First-principles data

Task: estimate the transition-state theory on rev-vdW-DF2//r2SCAN+rVV10 (no better than guessing on published processes) result for the initial uptake of tetrakis(dimethylamido)hafnium after the inhibitor (dimethylamino)trimethylsilane (100 Pa; a full layer wherever it stays) on TiN(111), with a full layer of NH in the places of the next N versus amorphous HfO2 with 6.7 OH per nm² (precursor pressure of 10 Pa) (remark: this method missed its lab check on sticking probabilities; first steps on ideal surfaces, not a film's selectivity; one patch of a glass that a learned potential made; the limits are for a further step that takes 1 s or no time; this approach missed its lab check on selectivity; uptake on HfO2 is rough).
Answer: lower limit of log10 of the uptake rate on NH-covered TiN over that on HfO2 (150 °C) -3.1, lower limit of log10 of the uptake rate on NH-covered TiN over that on HfO2 (250 °C) -2.0, upper limit of log10 of the uptake rate on NH-covered TiN over that on HfO2 (150 °C) 9.9 and upper limit of log10 of the uptake rate on NH-covered TiN over that on HfO2 (250 °C) 8.3